First-principles data

Q: What does r2SCAN give for PtAuGa4 (space group P4/mmm)?
A: The partial DOS of Pt 5d states at EF per eV and Pt atom is 0.21, the partial DOS of Au 5d states at EF per eV and Au atom is 0.093, the partial DOS of Ga 4s states at EF per eV and Ga atom is 0.11 and the partial DOS of Ga 4p states at EF per eV and Ga atom is 0.31.

Task: estimate the r2SCAN result for ScAuGa (space group P-62m).
Answer: R(450 nm) 50 %, R(550 nm) 53 %, R(633 nm) 55 % and R(650 nm) 55 %

Task: estimate the r2SCAN result for K3Ba2CeO6 (space group C2/m).
Answer: average Bader volume of K 20.6 Å3, average Bader volume of Ba 24.9 Å3, average Bader volume of Ce 16.1 Å3 and average Bader volume of O 17.8 Å3

Task: estimate the r²SCAN+rVV10 shifted to the HSE06 gap result for CsHo2Ag3Te5 (space group Cmcm).
Answer: refractive index n along [100] at λ = 589 nm 3.46, refractive index along the b axis at 589 nm 3.39 and refractive index along the c axis at 589 nm 3.61

Q: What does r2SCAN give for Nb6W (space group R-3)?
A: The G is 28.6 GPa, the elastic modulus (E) is 81.7 GPa, the Poisson's ratio ν is 0.43, the density ρ is 9.97 g/cm3, the modulus of hydrostatic compression is 190 GPa and the universal anisotropy factor AU is 2.7.

Task: estimate the r²SCAN+rVV10 result for Ba8AuBi5 (space group I-4).
Answer: ΔE(VB1–VB2) 0.01 eV

Q: What does r2SCAN give for SrZnF4 (space group I41/a)?
A: The electron effective mass is 0.57 m_0.

Q: What does r2SCAN give for Ca4AgCd3 (space group R-3m)?
A: The real part of the dielectric function at 633 nm is -2.6 and the absorptive part ε2 of the complex permittivity for 633 nm light is 3.7.